Calculated properties

cadmium dichloride (CdCl₂) (space group R-3m, #166), sheet, 1 layer / LDA / harmonic average of the effective mass of holes over crystal directions 1.004 m0
Ge₂CO₂ (space group I-4m2, #119), sheet, 4 layers / PBE+D3(BJ) / average nearest-neighbour interatomic distance 1.854 Å / separation of the outermost nuclei along the surface normal 22.90 Å / average layer spacing d_avg 6.230 Å
MgZnO₂ (space group P-4m2, #115), point defect Al_Mg, 1 in 8 / r2SCAN (remark: doubtful) / ΔE_sub -0.02 eV
TiMoN₂ (space group P-3m1, #164), neutral point defect Ti_Mo, under +0.5% of biaxial strain in the (0001) plane, 36-atom cell / rev-vdW-DF2 / density of states within about 0.4 eV of the Fermi energy 0.433 states/eV per atom
Ga₅As₂Sb₃, (100) film, about 8 Å thick ({110} on the underlying cubic axes), with N for the outermost As / HSE06 / VBM depth below vacuum 5.11 eV
Ga₃Al₄P₇ (space group R3m, #160), point defect Sn_P (site 4 of 7), 14.3% Sn / LDA (remark: doubtful) / total spin magnetic moment of the cell 0.304 μB / maximum atom-resolved spin moment 0.178 μB
Hg2Zn3S2Te3 (space group Cm), Al substituting for Zn (site 1 of 3), 1 in 9 / HSE06+D3(BJ) / calculated maximum gap around the Fermi energy 0.485 eV / calculated energy gap between occupied and unoccupied states 0.000 eV
IrCoSi₂ (space group P2₁, #4), neutral point defect V_Si (next to 3 Co, 4 Ir and 6 Si), 32-atom cell / PBE / average outward movement of the atoms coordinating the defect site -0.035 Å / maximum host-atom displacement 0.236 Å